According to rSCAN, Al<sub>2</sub>In<sub>3</sub>BN<sub>6</sub> in Cm has a calculated smallest direct gap of 1.366 eV.
According to r2SCAN, Ti<sub>2</sub>Sc<sub>2</sub>O<sub>7</sub> in Fd-3m has a calculated smallest direct gap of 2.831 eV.
According to LDA, Al<sub>2</sub>YLaO<sub>6</sub> in R32 (-2% axial strain in the [0001] direction) has a calculated smallest direct gap of 4.460 eV.
At the PBEsol level, CaAl2ZrO6 in I-42m (at 5 GPa) shows a calculated smallest direct gap of 2.728 eV.